Calculated properties

| crystal | case | method | remark | result |
|---|---|---|---|---|
| the aqueous reaction H3PO4 + Zn(OH)(OIn(OH)2(H2O))(H2O)2 → Zn(OH)(OP(O)(OH)2)(H2O)2 + In(OH)3(H2O) | undissociated molecules at 1 mol/L in pure water, no explicit solvent | r2SCAN-D4/SMD//B3LYP-D4 | checked against only a few measurements | Gibbs free energy change for the reaction at 25 °C -7.5 kJ mol⁻¹ |
| H2O + SnH3(SiH3) → SiH3(OH) + SnH4 (in water) | undissociated solutes at 1 mol L⁻¹ in pure water, no explicit solvent molecules | DLPNO-CCSD(T)/CBS//B3LYP-D4 plus ωB97M-V/SMD solvation | checked against only a few measurements | Gibbs free energy change for the reaction at 25 °C -53.8 kJ mol⁻¹ |
| aqueous-phase reaction of Si(CH3)3(OSiH3) with H3PO4 to form Si(CH3)3(OP(O)(OH)2) and SiH3(OH) | undissociated solutes at 1 mol L⁻¹ in pure water, no explicit solvent molecules | LC-ωPBE-D3(BJ)/SMD//B3LYP-D4 | checked against only a few measurements | Gibbs free energy change for the reaction at 25 °C -3.4 kJ mol⁻¹ |
| the aqueous reaction H2O2 + As(OH)2(OAs(OH)2) → As(OH)2(OOH) + As(OH)3 | undissociated molecules at 1 mol/L in pure water, no explicit solvent | ωB97M-V/SMD//B3LYP-D4 | checked against only a few measurements | Gibbs free energy change for the reaction at 25 °C -2.8 kJ mol⁻¹; electronic reaction energy ΔE 14.6 kJ mol⁻¹ |
| CH3C(O)OOH + GeH2(OH)(GeH3) → CH3COOH + GeH(OH)2(GeH3) (in water) | undissociated solutes at 1 mol L⁻¹ in pure water, no explicit solvent molecules | ωB97M-V/C-PCM//B3LYP-D4 | checked against only a few measurements | Gibbs free energy change for the reaction at 25 °C -372.1 kJ mol⁻¹ |
| HF + SiH(OH)2(OSiH3) → SiH3(OH) + SiHF(OH)2 (in water) | undissociated solutes at 1 mol L⁻¹ in pure water, no explicit solvent molecules | ωB97M-V/C-PCM//B3LYP-D4 | checked against only a few measurements | Gibbs free energy change for the reaction at 25 °C -28.3 kJ mol⁻¹ |
| CH3C(O)OOH + SiF2(SiH3)2 → CH3COOH + SiF2(SiH3)(OSiH3) (in water) | undissociated solutes at 1 mol L⁻¹ in pure water, no explicit solvent molecules | r2SCAN-D4/SMD//B3LYP-D4 | checked against only a few measurements | Gibbs free energy change for the reaction at 25 °C -532.9 kJ mol⁻¹ |
| conversion of HF + Ti(OH)3(OTiF(OH)2) to TiF2(OH)2 + Ti(OH)4 in water | undissociated solutes at 1 mol L⁻¹ in pure water, no explicit solvent molecules | PBE0-D3(BJ)/SMD//B3LYP-D4 | checked against only a few measurements; the continuum hydrates HF too weakly | Gibbs free energy change for the reaction at 25 °C -30.1 kJ mol⁻¹ |
| SiF(CH3)2(OSiH3) + HF → SiF2(CH3)2 + SiH3(OH) (in water) | undissociated solutes at 1 mol L⁻¹ in pure water, no explicit solvent molecules | ωB97M-V/C-PCM//B3LYP-D4 | checked against only a few measurements | Gibbs free energy change for the reaction at 25 °C -28.3 kJ mol⁻¹ |
| HF + Si(OH)(NH2)2(OSiH3) → SiF(OH)(NH2)2 + SiH3(OH) (in water) | undissociated solutes at 1 mol L⁻¹ in pure water, no explicit solvent molecules | DLPNO-CCSD(T)/CBS//B3LYP-D4 plus ωB97M-V/SMD solvation | checked against only a few measurements; the continuum hydrates HF too weakly | Gibbs free energy change for the reaction at 25 °C -34.3 kJ mol⁻¹ |
| the aqueous reaction HF + Si(OH)3(OSiH3) → SiH3(OH) + SiF(OH)3 | undissociated molecules at 1 mol/L in pure water, no explicit solvent | PBE0-D3(BJ)/SMD//B3LYP-D4 | checked against only a few measurements; the continuum hydrates HF too weakly | Gibbs free energy change for the reaction at 25 °C -27.8 kJ mol⁻¹ |
| aqueous reaction H3PO4 + Ga(OH)2(OGa(OH)2(H2O))(H2O) → P(O)(OH)2(OGa(OH)2(H2O)) + Ga(OH)3(H2O) | undissociated solutes at 1 mol L⁻¹ in pure water, no explicit solvent molecules | PBE0-D3(BJ)/SMD//B3LYP-D4 | checked against only a few measurements | Gibbs free energy change for the reaction at 25 °C 4.0 kJ mol⁻¹ |
| HF + GeH2(GeH3)2 → GeHF(GeH3)2 + H2 (in water) | undissociated solutes at 1 mol L⁻¹ in pure water, no explicit solvent molecules | r2SCAN-D4/SMD//B3LYP-D4 | checked against only a few measurements; the continuum hydrates HF too weakly | Gibbs free energy change for the reaction at 25 °C -31.8 kJ mol⁻¹ |
| HCl + SiF3(NHSiH3) → SiF3Cl + SiH3(NH2) (in water) | undissociated solutes at 1 mol L⁻¹ in pure water, no explicit solvent molecules | ωB97M-V/C-PCM//B3LYP-D4 | checked against only a few measurements | Gibbs free energy change for the reaction at 25 °C 1.1 kJ mol⁻¹ |
| the aqueous reaction H2O + Ge(OH)3(SGeH3) → Ge(OH)4 + SH(GeH3) | undissociated molecules at 1 mol/L in pure water, no explicit solvent | PBE0-D3(BJ)/SMD//B3LYP-D4 | checked against only a few measurements | Gibbs free energy change for the reaction at 25 °C 8.8 kJ mol⁻¹ |
| aqueous reaction HF + H16OSi10 (SMILES O[SiH]1[SiH]2[SiH2][SiH]3[SiH2][SiH]([SiH2]2)[SiH2][SiH]1[SiH2]3) → H17FOSi10 (SMILES O[SiH](F)[SiH]1[SiH2][SiH]2[SiH2][SiH2][SiH2][SiH]([SiH2]2)[SiH2]1) | undissociated solutes at 1 mol L⁻¹ in pure water, no explicit solvent molecules | ωB97M-V/SMD//B3LYP-D4 | checked against only a few measurements; the continuum hydrates HF too weakly | Gibbs free energy change for the reaction at 25 °C -93.8 kJ mol⁻¹; electronic reaction energy ΔE -127.0 kJ mol⁻¹ |
| conversion of H2O + Ta(O)(OH)2(NHTa(O)(OH)2) to Ta(O)(OH)2(NH2) + Ta(O)(OH)3 in water | undissociated solutes at 1 mol L⁻¹ in pure water, no explicit solvent molecules | LC-ωPBE-D3(BJ)/SMD//B3LYP-D4 | checked against only a few measurements | Gibbs free energy change for the reaction at 25 °C -46.1 kJ mol⁻¹ |
| HF + GeH2F(GeH3) → GeH2F2 + GeH4 (in water) | undissociated solutes at 1 mol L⁻¹ in pure water, no explicit solvent molecules | ωB97M-V/SMD//B3LYP-D4 | checked against only a few measurements; the continuum hydrates HF too weakly | Gibbs free energy change for the reaction at 25 °C -40.3 kJ mol⁻¹; electronic reaction energy ΔE -33.7 kJ mol⁻¹ |
| the aqueous reaction H3PO4 + Ti(OH)3(NHTi(OH)3) → Ti(OH)3(OP(O)(OH)2) + Ti(OH)3(NH2) | undissociated molecules at 1 mol/L in pure water, no explicit solvent | LC-ωPBE-D3(BJ)/SMD//B3LYP-D4 | checked against only a few measurements | Gibbs free energy change for the reaction at 25 °C -88.7 kJ mol⁻¹ |
| solution-phase reaction Zr(OH)3(OZr(OH)3) + H2SO4 = Zr(OH)3(OS(O)2(OH)) + Zr(OH)4 (as written, in water) | undissociated solutes at 1 mol L⁻¹ in pure water, no explicit solvent molecules | ωB97M-V/C-PCM//B3LYP-D4 | checked against only a few measurements | Gibbs free energy change for the reaction at 25 °C 5.6 kJ mol⁻¹ |
| Si(CH3)3(OSiH3) + HCl → SiCl(CH3)3 + SiH3(OH) (in water) | undissociated solutes at 1 mol L⁻¹ in pure water, no explicit solvent molecules | DLPNO-CCSD(T)/CBS//B3LYP-D4 plus ωB97M-V/SMD solvation | checked against only a few measurements | Gibbs free energy change for the reaction at 25 °C -5.5 kJ mol⁻¹ |
| the aqueous reaction HCl + Si(OH)(NH2)2(NHSiH3) → SiH3(NH2) + SiCl(OH)(NH2)2 | undissociated molecules at 1 mol/L in pure water, no explicit solvent | LC-ωPBE-D3(BJ)/SMD//B3LYP-D4 | checked against only a few measurements | Gibbs free energy change for the reaction at 25 °C -38.7 kJ mol⁻¹ |
| the aqueous reaction Si(CH3)(OSiH3)3 + H2SO4 → Si(CH3)(OSiH3)2(OS(O)2(OH)) + SiH3(OH) | undissociated molecules at 1 mol/L in pure water, no explicit solvent | ωB97M-V/SMD//B3LYP-D4 | checked against only a few measurements | Gibbs free energy change for the reaction at 25 °C 14.0 kJ mol⁻¹; electronic reaction energy ΔE 5.3 kJ mol⁻¹ |
| Br2 + In(OH)2(AsH2)(H2O) → AsH2Br + InBr(OH)2(H2O) (in water) | undissociated solutes at 1 mol L⁻¹ in pure water, no explicit solvent molecules | DLPNO-CCSD(T)/CBS//B3LYP-D4 plus ωB97M-V/SMD solvation | checked against only a few measurements | Gibbs free energy change for the reaction at 25 °C -204.7 kJ mol⁻¹ |